formula, symmetry, system, functional, result
Li2Sr3, P42/mnm, "(100) slab, outermost layer Sr, subsurface Sr and 2 Li", DFT (r2SCAN), change in distance of the outermost Sr atoms from the slab midplane on relaxation -0.08 Å
ZnNi9O10, P-1, "(10-1) surface, ending in 2 O (out of Ni2O2) over 2 Ni (out of Ni2O2), Ni2O2 and ZnNiO2", r²SCAN+U, change in distance of the outermost O atoms from the slab midplane on relaxation -0.15 Å
perovskite SrIrO3, Pnma, "(001) slab, outermost layer half a layer of Sr2Ir2, subsurface O", DFT (r2SCAN), change in distance of the outermost Ir atoms from the slab midplane on relaxation -0.46 Å; change in distance of the outermost Sr atoms from the slab midplane on relaxation -0.07 Å
UO2Br, Cmcm, "(010) slab, outermost layer Br, subsurface UO", r²SCAN+rVV10, change in distance of the outermost Br atoms from the slab midplane on relaxation 0.01 Å
defect chalcopyrite ZnGa2Te4, I-4, "(110) surface, ending in half a plane of GaTe2 over Te", r²SCAN+rVV10, change in distance of the outermost Ga atoms from the slab midplane on relaxation -0.51 Å
Nb4NiSi, P4/mcc, "(101) surface, ending in 2 Nb over NiSi", DFT (r2SCAN), change in distance of the outermost Nb atoms from the slab midplane on relaxation -0.21 Å
BiSbS3, Pnma, "(101) slab, outermost layer S, subsurface S", r²SCAN+rVV10, change in distance of the outermost S atoms from the slab midplane on relaxation -0.88 Å
La7GaBi2N2, I4/mmm, "(101) surface, ending in half a plane of Ga over La", r²SCAN+rVV10, change in distance of the outermost Ga atoms from the slab midplane on relaxation -0.53 Å
Ca5MnO6, C2/m, "(51-1) slab, outermost layer Ca5MnO6, subsurface Ca5MnO6", r²SCAN+U, change in distance of the outermost O atoms from the slab midplane on relaxation -0.05 Å; change in distance of the outermost Ca atoms from the slab midplane on relaxation 0.00 Å; change in distance of the outermost Mn atoms from the slab midplane on relaxation -0.21 Å
HfNb3O6, R-3, "(10-11) slab, outermost layer O, subsurface O and HfNb", DFT (r2SCAN), change in distance of the outermost O atoms from the slab midplane on relaxation -0.05 Å
Y4ScRh5, P4/mmm, "(001) slab, outermost layer half a layer of Rh, subsurface Y, Rh, Y, Rh and Sc", DFT (r2SCAN), change in distance of the outermost Rh atoms from the slab midplane on relaxation -0.48 Å
rhombohedral La2CoMnO6, -, "(10-11) slab, outermost layer half a layer of Co, subsurface O", r²SCAN+U, change in distance of the outermost Co atoms from the slab midplane on relaxation -0.43 Å
ZnTa2N4, Fd-3m, "(111) slab, outermost layer half a layer of Ta, subsurface Zn", DFT (r2SCAN), change in distance of the outermost Ta atoms from the slab midplane on relaxation -0.19 Å
FeCo3Al2, P4/mmm, "(110) slab, outermost layer FeCo3Al2, subsurface FeCo3Al2", DFT (r2SCAN), change in distance of the outermost Fe atoms from the slab midplane on relaxation -0.04 Å; change in distance of the outermost Co atoms from the slab midplane on relaxation -0.01 Å; change in distance of the outermost Al atoms from the slab midplane on relaxation 0.07 Å
Sc5Si3, P63/mcm, "(0001) slab, outermost layer half a layer of Sc, subsurface Sc3Si3", DFT (r2SCAN), change in distance of the outermost Sc atoms from the slab midplane on relaxation -0.12 Å
tetragonal MnCuAs, -, "(111) slab, outermost layer As, subsurface Mn", DFT (r2SCAN), change in distance of the outermost As atoms from the slab midplane on relaxation 0.01 Å
YNiGe2, Cmcm, "(131) surface, ending in Ni over Ge", DFT (r2SCAN), change in distance of the outermost Ni atoms from the slab midplane on relaxation -0.39 Å
TaCoP, Pnma, "(001) surface, ending in Co over P", DFT (r2SCAN), change in distance of the outermost Co atoms from the slab midplane on relaxation -0.13 Å
SnGeTe2, R-3m, "(0001) slab, outermost layer half a layer of Sn, subsurface Te", r²SCAN+rVV10, change in distance of the outermost Sn atoms from the slab midplane on relaxation -0.30 Å
tokyoite (Ba2MnV2O8(OH)), -, "(10-1) slab, outermost layer BaO2, subsurface 2 V", r²SCAN+U, change in distance of the outermost Ba atoms from the slab midplane on relaxation -0.14 Å; change in distance of the outermost O atoms from the slab midplane on relaxation -0.15 Å
YAl, Cmcm, "(001) surface, ending in YAl over YAl", DFT (r2SCAN), change in distance of the outermost Y atoms from the slab midplane on relaxation -0.12 Å; change in distance of the outermost Al atoms from the slab midplane on relaxation -0.06 Å
Sr2CuMnO3S, P4/nmm, "(102) surface, ending in O over Mn (out of SrMnO), SrO (out of SrMnO) and Cu", DFT (r2SCAN), change in distance of the outermost O atoms from the slab midplane on relaxation 0.04 Å
RuIr2, P-3m1, "(01-11) slab, outermost layer RuIr2, subsurface RuIr2", DFT (r2SCAN), change in distance of the outermost Ir atoms from the slab midplane on relaxation -0.05 Å; change in distance of the outermost Ru atoms from the slab midplane on relaxation -0.09 Å
CaZrO3, R-3, "(01-12) surface, ending in O over O and Ca", DFT (r2SCAN), change in distance of the outermost O atoms from the slab midplane on relaxation -0.06 Å
Pt3Ge2, Pnma, "(010) surface, ending in Ge over 2 Pt", DFT (r2SCAN), change in distance of the outermost Ge atoms from the slab midplane on relaxation -0.17 Å
AgMg2AlTe4, I-42m, "(101) slab, outermost layer half a layer of Ag, subsurface Te", r²SCAN+rVV10, change in distance of the outermost Ag atoms from the slab midplane on relaxation -1.17 Å
G-phase V6Ni16Si7, -, "(100) slab, outermost layer half a layer of Si, subsurface V", DFT (r2SCAN), change in distance of the outermost Si atoms from the slab midplane on relaxation -0.34 Å
NaAg2, Fd-3m, "(110) surface, ending in half a plane of Ag over NaAg", DFT (r2SCAN), change in distance of the outermost Ag atoms from the slab midplane on relaxation -0.14 Å
pseudobrookite Fe2TiO5, -, "(100) slab, outermost layer half a layer of Fe2TiO5, subsurface Fe2TiO5", r²SCAN+U, change in distance of the outermost Ti atoms from the slab midplane on relaxation -0.13 Å; change in distance of the outermost Fe atoms from the slab midplane on relaxation -0.05 Å
Fe2Si, P-3m1, "(0001) slab, outermost layer half a layer of Fe, subsurface Si", DFT (r2SCAN), change in distance of the outermost Fe atoms from the slab midplane on relaxation -0.13 Å
Ag3AsSe4, I-42m, "(001) slab, outermost layer half a layer of Ag, subsurface 2 Se", r²SCAN+rVV10, change in distance of the outermost Ag atoms from the slab midplane on relaxation -1.27 Å
NaMo6Cl13, P-1, "(100) surface, ending in Na over Cl", r²SCAN+U+rVV10, change in distance of the outermost Na atoms from the slab midplane on relaxation -0.69 Å